PBE run on (11-20) ordered Sc0.75In0.25N surface in R-3m, no. 166, 4.8 Å thick layer (remark: doubtful: it includes the strain energy of another functional's geometry) finished: surface formation energy = 2.50 J/m^2
PET-OMat-S (machine-learned potential) run on Hf4ZrN5 in Immm, (010) surface, 6.8 Å film finished: surface formation energy = 1.11 J/m^2